DFT results

## Ag2AuSn2 (space group P-1)
r²SCAN results
permittivity at 633 nm (ε1): -15
permittivity at 633 nm (ε2): 18

## MgGa₆Sn₂ (space group C2/m)
r²SCAN results
permittivity at 633 nm (ε1): -43
permittivity at 633 nm (ε2): 25

## Pt₂Ga (space group P6₃/mmc)
r²SCAN results
permittivity at 633 nm (ε1): 1.5
permittivity at 633 nm (ε2): 24

## delta-Sb₂Te
r2SCAN+rVV10 results
permittivity at 633 nm (ε1): -12
permittivity at 633 nm (ε2): 54